{"compound": "F-43m AlAs host with selenium incorporated at 1.56% of the arsenic lattice positions (3.4×10²⁰ cm⁻³)", "system": "periodic array of neutral dopants, at the undoped r2SCAN lattice, no spin-orbit coupling", "method": "TASK on r²SCAN geometries", "remark": "not checked against measurements", "electron–dopant scattering potential (rms matrix element × cell volume) for states 1.11 Å⁻¹ apart and 0.00 eV from the band edge [eV Å³]": 87}
{"compound": "(-111)-oriented monoclinic ZrO2 after surface hydroxylation (4.5 × 10¹⁴ OH/cm² in bridging sites)", "system": "C atom (bonded to H and 2 C; one of 4 alike) of intact adsorbed benzotriazole, coverage 0.75 per nm²", "method": "HSE06 ΔSCF on r²SCAN+rVV10 geometries", "remark": "not checked against measurements; at best metastable, as a reacted form is lower; a bond of the surface opens", "core-level C 1s binding-energy shift (relative to C bonded to H and 2 C in gaseous benzotriazole, a mean over 4 such atoms) [eV]": -0.57}
{"compound": "3C-CSi", "system": "boron dopant on a carbon site paired with a phosphorus dopant on a silicon site, 3C polytype, charge +1, spin 1/2, about Cs symmetry", "method": "PBEsol on HSE06 geometries", "remark": "probably depends on the cell's size", "sum of B atomic spin populations [electrons]": 0.21, "sum of C atomic spin populations [electrons]": 0.61, "sum of P atomic spin populations [electrons]": 0.01, "sum of Si atomic spin populations [electrons]": 0.17}
{"compound": "fluorinated β-Ga2O3(010), with 2.9 terminal F and 8.7 bridging F per nm²", "system": "surface F atom (bonded to Ga, and to Si of the adsorbate; 0.1 Å below the adsorbate-free surface's top heavy atom) beside reacted SiMe3Cl (split into C3H9Si (on F) and Cl (on Ga)), coverage 0.73 per nm²", "method": "r²SCAN ΔSCF on r²SCAN+rVV10 geometries", "remark": "its lab check passed, but had no case like this; the surface is metastable, as it has a lower form; other products may be lower", "F 1s core-level binding energy (CLBE, from the surface's pre-adsorption vacuum level, aligned to one measured peak) [eV]": 692.89}
{"compound": "amorphous In-Ga-Zn oxide (In:Ga:Zn = 1:1:4)", "system": "In atom (bonded to 5 O; 3.18 Å from the defect) at interstitial H (charge +1; as a hydroxyl; nearest metals Zn at 2.4 Å, Zn at 2.5 Å, Zn at 2.5 Å, Zn at 2.7 Å and In at 3.2 Å)", "method": "r²SCAN", "remark": "such values missed their lab check, which had only other elements; a learned potential made the glass", "quadrupole coupling constant C_Q of ¹¹⁵In [MHz]": 255, "asymmetry η_Q of the quadrupole coupling tensor": 0.50}
{"compound": "the reaction Al(EtCp)Cl2* → Al(EtCp)Cl* + Cl* on Al/Ru-terminated RuAl(110)", "method": "harmonic transition-state theory on RPBE//rev-vdW-DF2", "remark": "an adsorbate's ring lies on the surface, and has nearly left its metal", "lg(k_fwd/s⁻¹) at 200 °C": 7.9, "lg(k_fwd/s⁻¹) at 300 °C": 8.7, "lg(k_fwd/s⁻¹) at 400 °C": 9.3, "common logarithm of the rate constant of the back reaction in s⁻¹ per site, at 300 °C and unit coverages": 9.1}
{"compound": "amorphous In-Ga-Zn oxide (In:Ga:Zn = 5:1:6)", "system": "O atom (bonded to 1 In and 3 Zn; to 2 In and 2 Zn without the defect; 3.14 Å from the defect) at an O vacancy with one H 2.5 Å away (charge -1; as H on metal; the missing O was bonded to 2 In and 2 Zn; the metals nearest to the vacant site are In at 1.6 Å, In at 1.9 Å, In at 2.5 Å, Zn at 2.5 Å and Zn at 2.8 Å)", "method": "r²SCAN", "remark": "not checked against measurements; a learned potential made the glass; it may ionize in a larger cell; metals trap two of the electrons, and in HSE06 such forms are almost never as stable as charge +1; includes a lasting rearrangement of the glass; without the cell's charged background, about 0.2 eV higher per unit of positive charge; with the core hole its sign may differ", "initial-state O 1s core-level binding energy shift relative to the O average in the defect-free film [eV]": -0.28, "O 1s BE shift (initial state only, same atom, defective minus pristine) [eV]": -0.16}
{"compound": "amorphous oxide with a metal composition of In:Ga:Zn = 2:1:1", "system": "O atom (neighbours Zn at 1.90 Å (which has 4 O), Zn at 1.96 Å (4 O), Zn at 1.97 Å (3 O), In at 2.19 Å (6 O); H at 2.14 Å; 2.02 Å from the defect) at an O vacancy with one H 3.1 Å away (charge -1; as H on metal; the missing O was bonded to 1 Ga and 2 Zn; the metals nearest to the vacant site are Zn at 1.6 Å, Ga at 1.6 Å, Zn at 2.2 Å, Zn at 2.6 Å and In at 3.3 Å)", "method": "HSE06 on r²SCAN geometries", "remark": "such values missed their lab check; a learned potential made the glass; the structure isn't a minimum in HSE06; it may ionize in a larger cell; metals trap two of the electrons, and in HSE06 such forms are almost never as stable as charge +1", "nuclear quadrupole coupling constant C_Q of ¹⁷O [MHz]": 2.73, "asymmetry η_Q of the quadrupole coupling tensor": 0.67}
{"compound": "bare NiSi(010), in the setting Pnma, whose b is the shortest axis", "system": "surface Ni atom (bonded to 4 Si, and to Cl and W of the adsorbate; 0.3 Å above the adsorbate-free surface's top heavy atom) beside reacted WCl5 (split into Cl4W (on Ni and Si) and Cl (on Si)), coverage 0.89 per nm²", "method": "r²SCAN ΔSCF on r²SCAN+rVV10 geometries", "remark": "its lab check passed, but had no case like this; the thin slab distorts; the surface is metastable, as it has a lower form; other products may be lower", "ΔBE(Ni 2p3/2) vs. the substrate peak [eV]": -0.74, "Ni 2p3/2 CLS in the initial-state approximation, relative to the substrate peak [eV]": -0.69, "Ni 2p3/2 core-level shift from the substrate line (final-state part only) [eV]": -0.05}
{"compound": "niobium arsenide (NbAs)", "space_group": "I4_1md, no. 109", "system": "freestanding (112) thin film (t = 0.68 nm), 6 atomic layers, unlike faces with the top one Nb-terminated, with 3.2 Cl atoms/nm² adsorbed in an ordered layer on the top face, 300 K, current along [1-10]", "method": "PBEsol on rescaled r²SCAN geometries", "remark": "not checked against measurements; functionals differ widely on its moments", "ballistic conductance per unit width for a Fermi level shift of -0.2 eV [G₀/nm]": 1.77, "ballistic conductance per unit width for a Fermi level shift of -0.1 eV [G₀/nm]": 2.48, "ballistic conductance per unit width for a Fermi level shift of +0.1 eV [G₀/nm]": 2.96, "ballistic conductance per unit width for a Fermi level shift of +0.2 eV [G₀/nm]": 2.98}
{"compound": "diffusion of the interstitial N along the coincidence interface of tetragonal MoSi2(110) with two sheets of graphene", "system": "matched at 4:13 surface cells, rotated by 13.9°, graphene strained by 2.1% and 1.8%", "method": "RPBE+D4", "remark": "the same calculation in r2SCAN missed its lab check; an idealized interface", "migration barrier along [-111] [eV]": 1.46, "migration energy in the plane, orthogonal to [-111] [eV]": 1.46, "excess migration barrier over bulk for the easiest direction [eV]": 0.25, "migration barrier in the easiest direction minus the bulk's, plus the segregation energy [eV]": -3.85}
{"compound": "amorphous oxide with a metal composition of In:Ga:Zn = 3:2:1", "system": "O atom (bonded to 1 In, 1 Ga and 1 Zn; 3.02 Å from the defect) at an O vacancy (charge 0; the missing O was bonded to 3 In and 1 Zn; nearest metals In at 1.9 Å, Zn at 1.9 Å, In at 2.1 Å, In at 3.2 Å and Zn at 3.5 Å)", "method": "LAK on r²SCAN geometries", "remark": "such values missed their lab check; a learned potential made the glass; it may ionize in a larger cell", "nuclear quadrupole coupling constant C_Q of ¹⁷O [MHz]": 3.70}
{"compound": "amorphous oxide with a metal composition of In:Ga:Zn = 1:1:2", "system": "metal with a share of the trapped electrons at an O vacancy (charge 0)", "method": "HSE06 on r²SCAN geometries", "remark": "such values missed their lab check, which had only other elements; a learned potential made the glass; some sites may ionize in a larger cell; some sites aren't minima in HSE06; some sites include a lasting rearrangement of the glass", "site-averaged magnitude of C_Q for ¹¹⁵In (17 sites with In in that position) [MHz]": 275, "lower end of the range of ¹¹⁵In C_Q magnitudes at 17 indium sites [MHz]": 95, "¹¹⁵In quadrupole coupling e²qQ/h (C_Q), largest magnitude among 17 sites occupied by In [MHz]": 458, "1σ spread in the magnitude of C_Q(¹¹⁵In) across 17 In sites [MHz]": 108, "mean absolute nuclear quadrupole coupling constant C_Q of indium-115 across the 12 sites with 4 bonded oxygen neighbours [MHz]": 283, "mean absolute nuclear quadrupole coupling constant C_Q of indium-115 across the 3 sites with 5 bonded oxygen neighbours [MHz]": 187}
{"compound": "O vacancy near the interface between amorphous HfO2 and monolayer WSe2, HfO2 on top", "system": "3.2 Å into the amorphous HfO2 from interface 1, at a site bonded to 3 Hf", "method": "TASK", "remark": "one site in one model; one charge is only metastable; a nearby site is lower; a lower state of another sort isn't counted; the defect moves or rebonds away from this site; a lower structure may be missing; the same calculation in HSE06 missed its lab check", "E(+2/+1) − E_v, 1L-WSe2 [eV]": 1.51}
{"compound": "o-HfO2", "space_group": "Pca2_1, no. 29", "system": "silicon dopant on a hafnium site paired with an oxygen-site vacancy, charge +1, spin 1/2, on the O site with 4 Hf at a mean 2.18 Å, about C1 symmetry, nucleus: O with 3 Hf at 2.04 to 2.14 Å, 5.08 Å from the atom with the most spin", "method": "HSE06", "remark": "the electron may be partly the host's own", "¹⁷O principal hyperfine coupling constant (smallest in magnitude) [MHz]": -7.79, "oxygen-17 hyperfine interaction tensor eigenvalue with the middle absolute value [MHz]": -7.83, "¹⁷O principal hyperfine coupling constant (largest in magnitude) [MHz]": -12.9, "core-polarization contribution to the ¹⁷O isotropic hyperfine coupling constant [MHz]": 1.13}
{"compound": "Si(100)-(2×1) passivated with one F per dimer atom (two per dimer)", "system": "etch step (*Si)2(*SiF)SiF + F(g) → (*Si)2SiF2 + *SiF• (F• breaking the Si-Si dimer bond; biaxially strained by +2%), 1.23 nm² cell", "method": "r²SCAN+rVV10", "remark": "this method missed its lab check on barriers; no saddle was found; semilocal DFT tends to lower or remove radicals' barriers", "barrier height measured from the initial state of the reaction path [eV]": 0.00}
{"compound": "Hf", "space_group": "P6_3/mmc, no. 194", "system": "substitutional antimony", "method": "PBEsol on r²SCAN geometries", "remark": "not checked against measurements", "Sb defect formation energy (reference: elemental bulk Sb) [eV]": -1.02}
{"compound": "C-type O3Y2", "system": "nickel dopant on an yttrium site, on the Y site with 6 O neighbours at a mean 2.28 Å, net spin 1 μB at charge +2 and 0 μB at charge +1, in a metastable form at charge +2", "method": "DD-r²SCAN", "remark": "the same atoms are lower as another defect; such values missed their lab check", "Franck–Condon energy E_FC in final charge state +2, from the ground-state geometry of initial charge state +1 [eV]": 0.81, "Huang–Rhys factor in charge state +2, starting from the geometry of charge state +1": 27, "ħω_eff, charge state q = +2, along the +2/+1 configuration coordinate [meV]": 22, "Franck–Condon energy E_FC in final charge state +1, from the ground-state geometry of initial charge state +2 [eV]": 1.06, "Huang–Rhys factor in charge state +1, starting from the geometry of charge state +2": 33, "ħω_eff, charge state q = +1, along the +2/+1 configuration coordinate [meV]": 26}
{"compound": "iPrOH adsorbed on hydroxylated bixbyite In2O3(111), with 3.4 bridging OH per nm²", "system": "coverage 0.56 per nm², intact", "method": "r²SCAN+rVV10", "closest bonding distance of adsorbate O to surface In [Å]": 2.28, "shortest O-H···O hydrogen bond length, from the adsorbate's H to the acceptor [Å]": 1.55, "largest change in d(O–H) from the free to the adsorbed molecule [Å]": 0.055, "largest change in d(C–O) from the free to the adsorbed molecule [Å]": 0.010}
{"compound": "reaction Ir(MeCp)(chd)* + O* → Ir(cyclo[CH2CHCHCHCHCH])(MeCp)* + OH* on Ir(211) precovered with 7.7 O per nm²", "system": "1.82 nm² cell, chd: 1,3-cyclohexadiene", "method": "harmonic transition-state theory on r²SCAN+rVV10//rev-vdW-DF2", "remark": "the same calculation in rev-vdW-DF2 missed its lab check on clean surfaces' barriers; an adsorbate's ring lies on the surface, and has nearly left its metal; an adsorbed state may be short-lived; the barrier may be far too high, as the path may not begin at the reactant's lowest pose; may be too fast, as any rise to the separated fragments isn't counted", "common logarithm of the rate constant of the forward reaction in s⁻¹ per site, at 200 °C and unit coverages": 0.9, "common logarithm of the rate constant of the forward reaction in s⁻¹ per site, at 300 °C and unit coverages": 2.7, "common logarithm of the rate constant of the forward reaction in s⁻¹ per site, at 400 °C and unit coverages": 4.0}
{"compound": "ordered In0.125Al0.875N", "space_group": "Cm, no. 8", "system": "phosphorus dopant on an aluminum site, an ordered alloy, on the 2a site with 4 N neighbours at a mean 1.91 Å", "method": "DD-RSH-CAM", "charge-state transition level (0/−2) referenced to the VBM [eV]": 4.81, "charge-state transition level (0/−2) under the CBM [eV]": 0.41}
{"compound": "Ir(111)/Pca2_1-Hf0.5Zr0.5O2(111)/Ir(111) junction in short circuit", "system": "6 cation planes thick, ordered alloy, fcc Ir strained to fit the film, abrupt single-domain model, polarization counted from cubic fluorite, with 1 O added for each outermost cation at its top interface, at the bottom electrode", "method": "r²SCAN+rVV10", "remark": "this method missed its lab check; includes any change in the interface's bonding", "change in electron Schottky barrier height on polarization reversal (P away from minus toward the electrode) [eV]": -0.13, "effective screening length of the electrodes [Å]": -0.018}
{"compound": "an interstitial O2 molecule in amorphous In-Ga-Zn oxide (In:Ga:Zn = 4:2:3)", "method": "DD-PBE0", "remark": "a learned potential made the glass; not checked against measurements, and a related check on crystals missed", "standard deviation of the (0/-2) charge transition level across sites adjacent to voids [eV]": 0.24}
{"compound": "rutile SnO2", "space_group": "P42/mnm", "system": "Rh on Sn's site, net spin 2 μB at charge +1 and 1 μB at charge 0", "method": "HISS", "remark": "such values missed their lab check", "emission linewidth at 0 K for electron capture by the +1 charge state [eV]": 0.50}